{"compound": "CoAgCu2", "space_group": "#10", "method": "PET-OMat-S (machine-learned potential)", "E_form [eV atom⁻¹]": 0.3}